First-principles data

AlCl₃ adsorbed on OH-terminated amorphous SiO₂ (4.1 OH nm⁻²), not dissociated, surface concentration 0.69E14 cm-2 by r2SCAN+rVV10 (remark: one small patch, and a learned potential made the glass; the surface is metastable, as it has a lower form) -> shortest bond from adsorbate Al to surface O 1.84 Å, shortest hydrogen bond (O-H···Cl, from the surface's H to the acceptor) 2.31 Å, largest change in Al-Cl bond length on adsorption 0.087 Å